DFT results

Compound; Space group; measured; Functional; Remark; ΔE_f [eV/atom]
MgTiAu4; P4/mmm; -; r2SCAN+SOC; doubtful: it includes the strain energy of another functional's geometry; -0.48
CaY2Zn2; P4/mbm; -; r2SCAN; -; -0.24
Pt3ZnPbSb (platinum zinc lead antimonide); Amm2; -; r2SCAN; -; -0.40
tetragonal GeO2; -; formation enthalpy = -580 kJ/mol (tetragonal, 298 K); LDA; doubtful: it includes the strain energy of another functional's geometry; -2.04
beta-tridymite SiO2; P6_3/mmc; SiO2 (alpha, P3121): formation enthalpy = -910.94 kJ/mol (298 K); HSE06; -; -2.97
pyrite-type PbO2; -; PbO2 (P42/mnm): formation enthalpy = -274.6 kJ/mol (298 K); SevenNet-0 (machine-learned potential); -; -0.81
VSnS3Se; Ima2; -; PET-OMat-S (machine-learned potential); -; -0.53
La3Pt2Ge4 (lanthanum platinum germanide); C2/m; -; r2SCAN; -; -1.13
Be2Cd2SnPb3As8; C2; -; HSE06; doubtful: it includes the strain energy of another functional's geometry; -0.09
La-Cu-Au compound La2Cu5Au; Amm2; -; PET-OMat-S (machine-learned potential); -; -0.23
Hf5TeSe7; Cm; -; MACE-MPA-0 (machine-learned potential); -; -1.23
Fe-Pd-Ni compound Fe4Pd4Ni5; I4/m; -; PET-OMat-S (machine-learned potential); -; -0.05
ordered BeGeP0.5Sb0.5As; P1; -; r2SCAN; -; -0.15
GeS; R3m; GeS (orthorhombic, Pnma): formation enthalpy = -69 kJ/mol; PET-OMAD-S (machine-learned potential); -; -0.29
La3Ni; Pnma; formation enthalpy = -52.1 kJ/mol; PET-OMat-S (machine-learned potential); -; -0.19
Mg-Zr-Zn compound MgZrZn2; P4/mmm; -; HSE06; doubtful: it includes the strain energy of another functional's geometry; -0.19
pyrite-type CdSe2; Pa-3; -; LDA; -; -0.31
TlNbOF4; C2; -; SevenNet-0 (machine-learned potential); -; -2.66
Co3Si2Ge2; Cm; -; PBEsol; -; -0.32
NaNbO3; R3c; NaNbO3 (orthorhombic, Pbcm): formation enthalpy = -1287 kJ/mol (298 K); PBEsol; -; -2.56
Sb4As2S3; C2/m; -; r2SCAN; doubtful: it relaxed to a cell whose proportions differ from the given one's by over 8%; -0.08
Ti3Si4C7; R3m; -; HSE06; -; -0.21
orthorhombic BiVO4; -; -; HSE06; -; -1.96
BaAg2VSe2S2; C2; -; PBEsol; -; -0.79
Mg-Pt-Ni compound MgPt2Ni; I4/mmm; -; HSE06; doubtful: it includes the strain energy of another functional's geometry; -0.68
ordered LaAl0.25Ga0.75O3; P-1; -; r2SCAN; -; -3.13
Cu3SbTe2Se2; C2; -; HSE06; doubtful: it includes the strain energy of another functional's geometry; -0.20
CaLa2ZrO6 (calcium lanthanum zirconium oxide); R-3; -; PBEsol; -; -3.40
La2Zr2GeO9; C2/m; -; LAK; doubtful: it includes the strain energy of another functional's geometry; -3.43
Ta2PtGe2 (tantalum platinum germanide); C2/m; -; HSE06; -; -0.40
Na2GaAlO4; I-4; -; RPA@r2SCAN; doubtful: it includes the strain energy of another functional's geometry; -2.50
Sc3Pd2Ga4; P-6; -; TPSS; doubtful: it includes the strain energy of another functional's geometry; -0.80